DFT results

[DFT (PBEsol)] MoWO6 (P21/m), 2/2 SL: mean interatomic distance between tungsten and its 6 nearest neighbouring atoms = 1.928 angstrom, mean interatomic distance between molybdenum and its 6 nearest neighbouring atoms = 1.922 angstrom